crystal  case  functional  shortest Cr–F bond distance [angstrom]  maximum Cr–F bond length [angstrom]  shortest bond distance between chromium and an aqua ligand [angstrom]  longest Cr–O(H2O) bond [angstrom]
[CrF3(H2O)2]⁻ dissolved in water  square pyramidal, quintet  B3LYP-D4/C-PCM with no outer waters  1.950  1.956  2.134  2.560